{"compound": "B1 strontium sulfide", "method": "revPBE+D3", "ε_s": 11, "expt.": "static permittivity = 9.4"}
{"compound": "baryte (barium sulfate)", "method": "DFT-PBEsol", "ε_s": 14, "expt.": "static permittivity = 7.63 (principal axis III)"}
{"compound": "BaLa2ZnO5", "space_group": "I4/mcm", "method": "DFT-r2SCAN", "ε_s": 31, "expt.": "static permittivity = 20.3 (ceramic, at microwave frequency)"}
{"compound": "thenardite (sodium sulfate)", "space_group": "Fddd, No. 70", "method": "revPBE+D3", "ε_s": 5, "expt.": "static permittivity = 7.9 (298 K)"}
{"compound": "α-Al2O3", "space_group": "R-3c", "method": "revPBE+D3", "ε_s": 10, "expt.": "static permittivity = 9 (ceramic, 95% density)"}
{"compound": "lithium iron phosphate (LiFePO4)", "space_group": "Pnma, No. 62", "method": "revPBE", "ε_s": 11}
{"compound": "wurtzite AlN", "space_group": "P63mc", "method": "B3LYP", "ε_s": 8, "expt.": "static permittivity = 8.5 (wurtzite, 300 K)"}
{"compound": "chalcostibite CuSbS2", "space_group": "Pnma", "method": "RPBE", "ε_s": 24, "expt.": "static permittivity = 100 (295 K, at 10 GHz, along chain axis)"}